First-principles data

Nb3Mo3AgAl (space group Pmm2), -1.2% uniaxial strain along [010] by DFT (r2SCAN) => unit cell dimension a 5.109 Å, b 5.050 Å, c-axis lattice parameter 5.089 Å, ρ 8.871 g/cm^3, avg. NN distance r_NN 2.557 Å, shortest Mo–neighbor distance in the first coordination shell 2.433 Å
In2B5AlN8 (space group P3m1, trigonal), -1% equibiaxial strain in (0001) by DFT (PBE) => unit cell dimension a 2.833 Å, c-axis lattice parameter 19.72 Å, ρ 5.122 g/cm^3, avg. NN distance r_NN 1.648 Å, shortest N–neighbor distance in the first coordination shell 1.477 Å, longest N bond length in the first coordination shell 1.828 Å